With harmonic transition-state theory on optB88-vdW//rev-vdW-DF2, we obtain for the reaction Ni(CH3C(CH2)CH3)(tmeda)Cl* → Ni(tmeda)Cl* + CH3C(CH2)CH3* on Al-terminated NiAl(100) (tmeda: tetramethylethylenediamine) (remark: the same calculation in rev-vdW-DF2 missed its lab check on barriers; no saddle, as the path falls straight to the products; a reactant or product has no intact minimum) a log10 of the backward rate constant in s⁻¹ (300 °C, per site at unit coverages) of -5.5.
With PBEsol, we obtain for wurtzite AlN alloyed with Be and Zr at 16.7% and 16.7% of the cation sites, respectively (cell relaxed to zero stress, single Al₃₂Be₈Zr₈N₄₈ SQS, lowest-energy polarization inversion path found with no imposed uniformity, 48 f.u.) (remark: not checked against measurements) a switching barrier of 39.7 meV per formula unit.
With rev-vdW-DF2//r2SCAN+rVV10, we obtain for SiHMe3 adsorbed on fluorinated bixbyite In2O3(111), with 3.4 bridging F per nm² (molecular adsorption, coverage 0.56 nm⁻²) (remark: not checked against measurements; at best metastable, as a reacted form is lower in r2SCAN+rVV10) an adsorption energy (negative if bound) of -0.72 eV.
With LAK on r2SCAN geometries, we obtain for an In atom (bonded to 6 O at 2.09 to 2.36 Å) in amorphous In-Ga-O with In:Ga = 3:1 (quenched structure 6, no defects) (remark: such values missed their lab check, which had only other elements; a learned potential made the glass) a quadrupole coupling C_Q of ¹¹⁵In of 168 MHz.
With r2SCAN+rVV10, we obtain for the reaction Si-CH3 + CH3OH → Si-OCH3 + CH4 of one molecule with one Si-CH3 bond in hydrogenated amorphous silicon carbide (a-SiC:H, 42 at.% H, Si₄₀C₄₄H₆₀ cell) (one representative 1.88 Å bond, the attacked silicon having 4 C neighbours and the leaving C having 3 H and 1 Si neighbours at 106°, 108° and 120° from the bond, at the transition state) (remark: the glass is a bond-switching model) an imaginary wavenumber with the rest of the glass held still of 921 cm-1, a distance from the attacked Si to the leaving C of 2.34 Å, a distance from the attacked Si to the molecule's O of 1.86 Å, a distance from the molecule's O to the transferred H of 1.07 Å and a distance from the leaving C to the transferred H of 1.53 Å.
With LAK on r2SCAN geometries, we obtain for an In atom (bonded to 6 O; 3.44 Å from the defect) at an O vacancy with one H 5.5 Å away (charge +1; as H on metal; the missing O was bonded to 1 In and 2 Ga; the metals nearest to the vacant site are Ga at 1.8 Å, Ga at 2.1 Å, In at 2.3 Å, Ga at 2.8 Å and Ga at 3.3 Å) in amorphous In-Ga-Zn oxide (In:Ga:Zn = 2:3:1) (remark: such values missed their lab check, which had only other elements; a learned potential made the glass) a quadrupole coupling C_Q of ¹¹⁵In of -297 MHz.
Calculations on the ligand transfer F* + SiCl2(CH3)2 → Cl* + SiFCl(CH3)2, which hands Cl to a top Ga atom (originally bonded to 3 N and 3 F) on GaN(0001), with three F for every four top Ga atoms (1.40 nm² cell) with RPBE//r2SCAN+rVV10 (remark: not checked against measurements; other bonds change too; the polar slab has an unscreened field) yield an adsorption energy before reaction (negative if bound) of -0.14 eV, a reaction energy (from the separated reactants to the separated products) of -0.46 eV, a reaction energy (from the separated reactants to the adsorbed products, before desorption) of -0.69 eV and a desorption energy of the gaseous product of 0.22 eV.
Calculations on GaMe3 adsorbed on bare RuO2(110) (coverage 0.85 per nm², reacted: split into GaC2H6 (on O and Ru) and CH3 (on O), 1 Ga-C bond opened) with vdW-DF2 (remark: the same calculation in r2SCAN+rVV10 missed its lab check; other products may be lower) yield a reactive adsorption energy from the gas (negative if exothermic) of -2.47 eV.
With ωB97M-V//ωB97X-D3(BJ), we obtain for loss of a neutral Cr atom on electron ionization of gaseous Cr(C₆H₆) to leave C₆H₆⁺ and 2 free electrons (remark: not checked against measurements; unsure, as CCSD(T) disagrees) a thermochemical threshold energy at 0 K of 9.14 eV.
With HSE06, we obtain for interstitial O near the SiO₂/GaN interfaces on both polar faces (0.2 Å into the GaN from interface 1, the Ga face, (0001), of GaN against SiO2, bonded to 2 Ga + 1 N at charge +2, bonded to 3 Ga at charge -2) (remark: one site in one model; this method missed its lab check; includes rebonding) a mass-weighted displacement ΔQ between the charge states (0/-2) of 10.5 amu^½ Å.
With PBEsol ΔSCF on r2SCAN+rVV10 geometries, we obtain for an O atom (in C4H13N2OSn; bonded to H and Sn, and to Hf of the surface) of the adsorbed product of the step O-Sn(NMe2)3* + H2O → O-Sn(NMe2)2(OH)* + HNMe2 (earlier: Sn(NMe2)4 binds at O-H and loses NMe2 as HNMe2) on HfO₂(-111) (monoclinic, hydroxylated, 2.3 terminal OH nm⁻² + 2.3 bridging OH nm⁻²) (adsorbate coverage of 0.76 per nm²) (remark: not checked against measurements; the product may have lower forms) a core-level O 1s binding-energy shift (relative to O bonded to 2 H in gaseous H2O) of -2.53 eV.
With harmonic transition-state theory on rev-vdW-DF2, we obtain for the reaction Mo((CH3)3CN)2Cl2* → Mo(CH3C(CH2)(CH3)N)((CH3)3CN)Cl2* + H* on Mo(110) precovered with 2.3 (CH3)3CN per nm² (slab area 1.75 × 10⁻¹⁴ cm² per cell) (remark: this method missed its lab check on clean surfaces' barriers; may be too fast, as any rise to the separated fragments isn't counted) a log10 of the reaction probability per collision from the gas (300 °C, if the layer doesn't block it) of 0.0.